Calculated properties

At the PBEsol level, Au4Ba2Ga3Sb (space group C222) shows a mean density of states in a window of roughly ±0.4 eV centred on EF of 0.496 states/eV per atom.
According to r²SCAN, Ga substituting for In in Pt4Pd5In4 (space group P-1) (1 in 8) has a mean density of states in a window of roughly ±0.4 eV centred on EF of 0.401 states/eV per atom.
According to HSE06, a V_Bi⁰ center in AgBaBi (space group P-6m2) (24-atom supercell) has a mean density of states in a window of roughly ±0.4 eV centred on EF of 0.220 states/eV per atom.
At the HSE06 level, Au4BaBi (space group F-43m) (remark: doubtful) shows a mean density of states in a window of roughly ±0.4 eV centred on EF of 0.267 states/eV per atom.
According to HSE06, Na substituting for Ti in TiAl2 (space group Cmmm) (1 in 12) has a mean density of states in a window of roughly ±0.4 eV centred on EF of 0.355 states/eV per atom.
At the r²SCAN level, Fe substituting for Mn in SrMnP (space group P4/nmm) (1 in 8) (remark: doubtful) shows a mean density of states in a window of roughly ±0.4 eV centred on EF of 0.499 states/eV per atom, a spin polarisation near the Fermi level of -22.02 %, a cell spin magnetic moment of 13.83 μ_B and a maximum spin magnetic moment on a single atom of 2.986 μ_B.
According to HSE06, a Zn_Al center (next to 6 Al and 6 Mn) in Al2Mn (space group Cmcm) (1 in every 24 substituted) (remark: not the ground state) has a mean density of states in a window of roughly ±0.4 eV centred on EF of 0.378 states/eV per atom, a spin polarisation near the Fermi level of -16.63 %, a cell spin magnetic moment of 43.26 μ_B and a maximum spin magnetic moment on a single atom of 4.012 μ_B.
At the PBEsol level, Co13Pd (space group Cm) shows a mean density of states in a window of roughly ±0.4 eV centred on EF of 0.959 states/eV per atom, a spin polarisation near the Fermi level of -52.66 % and a maximum spin magnetic moment on a single atom of 1.751 μ_B.
At the BEEF-vdW level, Pb3ZnZr5 (space group P63/mcm) shows a mean density of states in a window of roughly ±0.4 eV centred on EF of 0.748 states/eV per atom.
According to r2SCAN+D3(BJ)-ATM+SOC, a Mg_Al center in AlCNb2 MAX phase (dopant: Mg, 12.5%) has a mean density of states in a window of roughly ±0.4 eV centred on EF of 0.350 states/eV per atom.
According to PBEsol, a Na_Ta center in 1T-tantalum disulphide (dopant: Na, 25%) has a mean density of states in a window of roughly ±0.4 eV centred on EF of 0.321 states/eV per atom.
At the PBEsol level, a N_i⁰ center in PdRuSi4 (space group R-3m) (24-atom supercell) shows a mean density of states in a window of roughly ±0.4 eV centred on EF of 0.299 states/eV per atom.
According to HSE06, a Bi_Sb center (site 3 of 4) in La4Ni3Sb8 (space group P-4m2) (dopant: Bi, 6.25%) (remark: doubtful: the cells may differ in a second way, such as a distortion that only some of them made, so their differences needn't come from the stated change) has a mean density of states in a window of roughly ±0.4 eV centred on EF of 0.429 states/eV per atom.
According to HISS, Co4ScZn (space group F-43m) has a mean density of states in a window of roughly ±0.4 eV centred on EF of 0.277 states/eV per atom, a spin polarisation near the Fermi level of 41.50 % and a maximum spin magnetic moment on a single atom of 2.072 μ_B.
At the PBEsol level, Ta2NbW5 (space group P-4m2) shows a mean density of states in a window of roughly ±0.4 eV centred on EF of 0.531 states/eV per atom.
According to r²SCAN, a Pd_Cu center in Cu2Sc3Zn (space group P4/mmm) (dopant: Pd, 25%) has a mean density of states in a window of roughly ±0.4 eV centred on EF of 0.695 states/eV per atom.